First-principles data

* amorphous InGaZnO$_4$ generated with a cooling rate of 3 K/ps, H atom (neighbours Zn at 1.78 Å (which has 3 O), In at 1.93 Å (5 O), Zn at 2.16 Å (4 O); nearest O at 2.55 and 2.56 Å) at an O vacancy holding one H (charge -1; as H on metal; the missing O was bonded to 2 In, 1 Ga and 1 Zn; nearest metals Zn at 1.7 Å, Ga at 1.7 Å, In at 2.0 Å, In at 2.3 Å and Zn at 3.2 Å): HSE06 on r2SCAN geometries (remark: such values missed their lab check, which had only other elements; a learned potential made the glass; it may ionize in a larger cell; metals trap two of the electrons, and in HSE06 such forms are almost never as stable as charge +1) ²H quadrupole coupling constant C_Q 0.055 MHz, quadrupole asymmetry parameter η 0.23